monoclinic Ag8Cd4Ge3NbTe12Se4 (Cm, no. 8), (100) surface by r²SCAN+rVV10 => surface energy γ 0.4 J/m^2
ThMn12-type titanium beryllide, (112) surface by r²SCAN => surface energy γ 2.5 J/m^2
hexagonal Lu5Ge3 (P63/mcm, no. 193), (10-11) surface by r²SCAN => surface energy γ 1.5 J/m^2
sulvanite Cu3NbTe4 (P-43m), (311) surface by r²SCAN+rVV10 (remark: may be polar) => surface energy γ 0.7 J/m^2
orthorhombic Fe5Sn (Cmmm, no. 65), (111) surface by r²SCAN => surface energy γ 1.8 J/m^2
Zn3BeTe4 (P-43m), (310) surface by r²SCAN (remark: perhaps lowered by a distortion) => surface energy γ 0.5 J/m^2
trigonal potassium pentavanadate (P31m, no. 157), (0001) surface by r²SCAN (remark: perhaps lowered by a distortion) => surface energy γ 0.4 J/m^2
tetragonal Pt2CuIn (P4/mmm, no. 123), (101) surface by r²SCAN => surface energy γ 1.5 J/m^2
Sc3CuAl3Si2 (P-62m), (11-20) surface by r²SCAN => surface energy γ 1.5 J/m^2
orthorhombic Cu2InS3 (Fdd2, no. 43), (010) surface by r²SCAN => surface energy γ 0.5 J/m^2
monoclinic BaSn3S4 (Pm, no. 6), (111) surface by r²SCAN+rVV10 => surface energy γ 0.5 J/m^2
orthorhombic La3Rh4P4 (Immm, no. 71), (105) surface by r²SCAN => surface energy γ 1.1 J/m^2
Sc3Fe7B2 (R-3m), (01-18) surface by r²SCAN => surface energy γ 2.4 J/m^2
monoclinic Zn3Al2S6 (C2, no. 5), (10-2) surface by r²SCAN => surface energy γ 0.6 J/m^2
tetragonal GdCo2Si2 (I4/mmm, no. 139), (105) surface by r²SCAN => surface energy γ 1.9 J/m^2
tetragonal copper tantalum telluride (I-42m, no. 121), (100) surface by r²SCAN+rVV10 (remark: may be polar) => surface energy γ 0.5 J/m^2
tetragonal K2MgSnTe4 (I-42m, no. 121), (110) surface by r²SCAN (remark: may be polar) => surface energy γ 0.6 J/m^2
triclinic Sr16Ni15IrO48 (P-1, no. 2), (010) surface by r²SCAN+U => surface energy γ 0.7 J/m^2
monoclinic Cu5Sn2Te7 (C2, no. 5), (112) surface by r²SCAN => surface energy γ 0.4 J/m^2
TiSnO4 (Cmmm), (100) surface by r²SCAN+rVV10 => surface energy γ 1.5 J/m^2
orthorhombic bismuth niobate (Pnna, no. 52), (121) surface by r²SCAN => surface energy γ 0.7 J/m^2
monoclinic Sr2InRuO6 (C2/m, no. 12), (20-1) surface by r²SCAN => surface energy γ 1.6 J/m^2
cubic Sc3TlN (Pm-3m, no. 221), (111) surface by r²SCAN => surface energy γ 1.8 J/m^2
rhombohedral La6MoO12 (R-3, no. 148), (21-31) surface by r²SCAN => surface energy γ 0.7 J/m^2